[r²SCAN] HoNiGe (Pnma, orthorhombic): interband ε2 (0.5 eV) = 36, interband ε2 (0.75 eV) = 18, interband ε2 (1 eV) = 13, interband ε2 (1.25 eV) = 18, interband ε2 (1.5 eV) = 17, interband ε2 (2 eV) = 15
[r²SCAN] Zr4ZnC2 (Cmcm): interband ε2 (0.5 eV) = 50, interband ε2 (0.75 eV) = 36, interband ε2 (1 eV) = 26, interband ε2 (1.25 eV) = 20, interband ε2 (1.5 eV) = 17, interband ε2 (2 eV) = 12
[r²SCAN+rVV10] Tb10B2Br15 (P-1, triclinic): interband ε2 (3 eV) = 2.4, interband ε2 (5 eV) = 2.2
[r²SCAN] VCr2Ge (P42/mmc): interband ε2 (0.5 eV) = 50, interband ε2 (0.75 eV) = 46, interband ε2 (1 eV) = 42, interband ε2 (1.25 eV) = 38, interband ε2 (1.5 eV) = 37, interband ε2 (2 eV) = 26
[r²SCAN] hexagonal close-packed Tl: interband ε2 (3 eV) = 5.3, interband ε2 (5 eV) = 3.5
[r²SCAN] Zr2Pd9Cu (P4/mmm, tetragonal): interband ε2 (3 eV) = 18, interband ε2 (5 eV) = 7.5
[r²SCAN+rVV10] Ba2AuGaP (P21/m): interband ε2 (0.5 eV) = 19, interband ε2 (0.75 eV) = 21, interband ε2 (1 eV) = 12, interband ε2 (1.25 eV) = 7.7, interband ε2 (1.5 eV) = 7.1, interband ε2 (2 eV) = 6.1
[r²SCAN] SrIrIn3Ga (Pmma, orthorhombic): interband ε2 (0.5 eV) = 16, interband ε2 (0.75 eV) = 13, interband ε2 (1 eV) = 13, interband ε2 (1.25 eV) = 14, interband ε2 (1.5 eV) = 17, interband ε2 (2 eV) = 27
[r²SCAN] MoFeNi2 (I4/mmm): interband ε2 (3 eV) = 31, interband ε2 (5 eV) = 7.6
[r²SCAN] AgIn8Bi2 (C2/m, monoclinic): interband ε2 (3 eV) = 8.6, interband ε2 (5 eV) = 2.2
[r²SCAN] TbZn12 (I4/mmm, tetragonal): interband ε2 (3 eV) = 20, interband ε2 (5 eV) = 4.7
[r²SCAN+rVV10] GaZr2Te4 (C2/m, monoclinic): interband ε2 (0.5 eV) = 7.2, interband ε2 (0.75 eV) = 4.5, interband ε2 (1 eV) = 8.7, interband ε2 (1.25 eV) = 14, interband ε2 (1.5 eV) = 15, interband ε2 (2 eV) = 6.6
[r²SCAN] Sr3Ni6Sb4P2 (Immm, orthorhombic): interband ε2 (0.5 eV) = 46, interband ε2 (0.75 eV) = 29, interband ε2 (1 eV) = 22, interband ε2 (1.25 eV) = 25, interband ε2 (1.5 eV) = 19, interband ε2 (2 eV) = 12
[r²SCAN] Ca3In2Sn4 (C2/m, monoclinic): interband ε2 (0.5 eV) = 18, interband ε2 (0.75 eV) = 21, interband ε2 (1 eV) = 23, interband ε2 (1.25 eV) = 27, interband ε2 (1.5 eV) = 27, interband ε2 (2 eV) = 24
[r²SCAN] Sr2CuAu3Al4 (P-4m2, tetragonal): interband ε2 (3 eV) = 6.0, interband ε2 (5 eV) = 5.5
[r²SCAN] Mg15In (P-6m2, hexagonal): interband ε2 (3 eV) = 2.5, interband ε2 (5 eV) = 0.47